Computed values

According to r²SCAN, Ca<sub>2</sub>Si<sub>5</sub>N<sub>8</sub> (No. 9) has an energy separation ΔE to the next valence band of 0.16 eV.
According to r²SCAN, Pb8O5(AsO4)2 (C2/m) has a hole eff. mass (b direction) of 2.0 m_0 and a hole effective mass along the a axis of 5.4 m_0.